Q: What does ωB97M-V/SMD//B3LYP-D4 give for F⁻ attack on Si(OH)F2-H in water with cleavage of the Si–H bond (3 additional explicit water molecules, 1 M etchant, associative mechanism) (remark: this method missed its lab check; no saddle was found, so a constrained structure stands in for it)?
A: The relative electronic energy of TS1 (Si–F bond forming, separated reactants = 0) is -36.1 kJ mol⁻¹.